Simulation summary

r2SCAN+rVV10 run on Ni6InPdSn3Sb in Pmm2, orthorhombic finished: DOS near EF (about ±0.4 eV) = 0.554 states/eV per atom
DFT-HSE06 run on ordered In0.25Ga0.75P0.5Sb0.5 in P-4m2, tetragonal finished: calculated widest DOS gap near the Fermi level EF = 0.779 eV, calculated occupied-unoccupied gap = 0.779 eV
WC run on Pd6Cu2Ge in P-62m, (10-10) surface, 12.5 Å film (remark: doubtful: it includes the strain energy of another functional's geometry) finished: specific surface energy = 1.75 J m⁻²
SCAN+rVV10 run on MgLaIr2Ge2 in P-3m1, Ba substituting for La, 1 in 6 finished: DOS near EF (about ±0.4 eV) = 0.480 states/eV per atom
rVV10 run on PbAt2 in P63mc, hexagonal finished: electron effective mass = 0.19 m₀
PET-MAD-S 1.6 (machine-learned potential) run on MoAs in P-6m2, hexagonal, (11-20) face, 10.0 Å film finished: specific surface energy = 1.87 J m⁻²
DFT-PBEsol run on ZrCuGa in Imm2, orthorhombic, neutral point defect V_Zr (site 2 of 2), 24-atom cell finished: DOS near EF (about ±0.4 eV) = 0.661 states/eV per atom
DFT-PBEsol run on La3Ga4Cl in I4/mcm, tetragonal, point defect Ge_Ga, 1 in 16 finished: ΔE_sub = -0.26 eV
DFT-PBEsol run on Zr4CoCu3 in Pmm2, neutral Zr-on-Co antisite, 32-atom cell, from the pure elements finished: E_form = 1.67 eV
DFT-r2SCAN run on Hf4Ir3Cu in I4/mmm, tetragonal, point defect Zr_Hf, 12.5% Zr finished: DOS near EF (about ±0.4 eV) = 0.555 states/eV per atom
MS0 run on CrGa2AlO6 in R3, rhombohedral, neutral point defect V_Ga (site 2 of 2), 40-atom cell finished: calculated widest DOS gap near the Fermi level EF = 1.870 eV, calculated occupied-unoccupied gap = 0.076 eV
r2SCAN+D3(BJ) run on ordered In0.25Ga0.75Se0.5S0.5 in P-3m1, trigonal, point defect Al_Ga (next to 1 Ga and 3 Se), 1 in 18 finished: ΔE_sub = -0.32 eV
DFT-r2SCAN run on PdPtGe in P31m, trigonal, neutral point defect Pt_Ge (next to 3 Pd and 6 Pt), 27-atom cell finished: avg. 1NN radial relaxation around the defect (+ outward, − inward) = 0.093 Å, maximum host-atom displacement Δr_max = 0.162 Å
DFT (LDA) run on Hf2Sb in I4/mmm, tetragonal, (0 0 1) face, 9.4 Å film (remark: doubtful: it includes the strain energy of another functional's geometry) finished: specific surface energy = 2.56 J m⁻²
PET-OMat-S (machine-learned potential) run on InMnGaF6 in P312, trigonal finished: lowest q = 0 optical phonon frequency ν_opt (minus sign if imaginary) = 54.34 1/cm
DFT-r2SCAN run on Ba2IrBiO6 in P-1 (remark: doubtful) finished: volume per atom = 15.3 Å3/atom
DFT-PBEsol run on CsPbIBr2 in Cmc21, orthorhombic (remark: doubtful) finished: relative permittivity εr (electronic contribution, averaged over directions) = 4.458, direction-averaged n(0) = 2.111
DFT-HSE06 run on LaHI2, sheet finished: unit-cell parameter a = 4.231 Å, thickness excluding van der Waals radii = 4.338 Å
r2SCAN+D3(BJ) run on ordered Hf0.6Zr0.4SSe in Cm, monoclinic finished: unit-cell parameter a = 13.71 Å, lattice parameter b = 3.700 Å, c = 14.15 Å, density = 5.896 g/cm^3, nearest-neighbor distance averaged over all atoms = 2.579 Å, lattice angle β of the conventional cell = 92.63 deg
r2SCAN+SOC run on LaScZn2 in P4/mmm, tetragonal, (1 1 0) face, 9.7 Å film finished: calculated band gap Eg = 0.00 eV
DFT-HSE06 run on Ba2GaSi3 in Fmmm, orthorhombic, neutral point defect Ga_i, 24-atom cell, from the pure elements (remark: doubtful: it includes the strain energy of another functional's geometry) finished: E_form = 3.81 eV
DFT-r2SCAN run on Sr2FeNbO6 in P21/c, neutral Nb vacancy, 40-atom cell (remark: not the ground state) finished: net magnetic moment of the simulation cell (spin only) = 15 μ_B, largest local spin magnetic moment μ_spin = 3.719 μ_B
DFT-HSE06 run on RhIn6 in P4/mmm, tetragonal, point defect Zn_In (site 1 of 3), 2.78% Zn finished: DOS near EF (about ±0.4 eV) = 0.360 states/eV per atom
DFT-r2SCAN run on GeP in R-3m, sheet, 1 layer finished: ionisation energy = 6.00 eV